Calculated properties

Compound; Symmetry; Method; net spin moment [Bohr magnetons per atom]
Al35O3N33; P3m1; r²SCAN; 0.00